Calculated properties

am-InGaZnO4, Zn atom (bonded to 5 O; 3.26 Å from the defect) at an O vacancy with one H 2.3 Å away (charge +1; as H on metal; the missing O was bonded to 1 In, 1 Ga and 2 Zn; the metals nearest to the vacant site are Ga at 2.0 Å, Zn at 2.2 Å, Zn at 2.4 Å, In at 3.0 Å and Ga at 3.1 Å); r2SCAN (remark: such values missed their lab check; a learned potential made the glass); ⁶⁷Zn quadrupole coupling C_Q (eQV_zz/h): 16.1 MHz; η (EFG): 0.53
one tin atom on free-standing monolayer 1H-WS2 with a vacancy of one tungsten and all its six sulfur neighbours; r2SCAN+rVV10 (remark: not checked against measurements; the empty opening is metastable; the atom falls into the opening, which then holds it; leaving the opening costs more); through-plane migration barrier across the sheet from the landing site: 0.00 eV
amorphous In-Ga-Zn oxide (In:Ga:Zn = 1:3:6), In atom (neighbours O at 2.05, 2.07, 2.16 and 2.18 Å; nearest metal Zn at 3.04 Å; 3.99 Å from the defect) at an O vacancy holding one H (charge 0; as H on metal; the missing O was bonded to 2 Ga and 2 Zn; nearest metals Ga at 1.8 Å, Ga at 2.1 Å, Zn at 2.5 Å, Zn at 2.9 Å and Zn at 2.9 Å); HSE06 on r2SCAN geometries (remark: not checked against measurements; a learned potential made the glass; this method's Ga and In couplings were 30 to 70% too small in two measured radicals; the isotropic part lacks core polarization; this form is never the stable one in HSE06); isotropic part of the ¹¹⁵In hyperfine tensor: 490 MHz; ¹¹⁵In hyperfine interaction along the principal axis of weakest coupling: 455 MHz; middle eigenvalue of the In-115 hyperfine matrix (ordered by magnitude): 462 MHz; principal value of A(¹¹⁵In) with the largest magnitude: 552 MHz
HfSiO4 (space group I41/amd, #141), Bi_Hf defect, charge 0, spin 1/2, about D2d symmetry, nucleus: Hf with 8 O at 2.09 to 2.26 Å, 6.6 Å from the atom with the most spin, mean of 4 alike; r2SCAN on HSE06 geometries; spin-up minus spin-down electron count in the atom's Voronoi cell: 0.001 electrons
amino-functionalized (001) facet of monoclinic-phase HfO2, carrying 3.8 NH2 bridges and 3.8 OH bridges per nm², C atom (in C4F5; bonded to 2 F and C; C-F 1.32 to 1.33 Å, C-C 1.34 Å) of reacted hexafluorobutadiene (split into C4F5 (on O) and F (on Hf)), coverage 0.95 per nm²; PBEsol ΔSCF on r2SCAN+rVV10 geometries (remark: not checked against measurements; the surface is metastable, as it has a lower form; other products may be lower); C 1s XPS chemical shift referenced to the C atom bonded to C and 2 F in the free C4F6 molecule: -2.85 eV
Mn_Ni at the (111) twin boundary of MnP-type NiSi, one solute atom per 1.14 nm²; PBEsol (remark: not checked against measurements; the cut leaves faces that lie above the crystal's plain ones); Rice-Wang change in cleavage work per impurity atom (negative when embrittling), impurity left in place on cleavage: 0.49 eV
ZnSe, v_Se–H_i pair, charge +1, atom: Zn with 1 H at 1.78 Å and 3 Se at 2.45 to 2.55 Å, 1.8 Å from the defect; HSE06 ΔSCF on r2SCAN geometries (remark: such values missed their lab check, which had only other elements); ΔBE(Zn 2p) vs. defect-free bulk: 0.54 eV
HfB2 (space group P6/mmm, #191), AlB2-type structure, in shear on (0001) along [1-100], other stresses relaxed; PBEsol (remark: not checked against measurements; in r2SCAN an instability sets in before the peak); engineering shear strain γ at the ideal shear strength: 28 %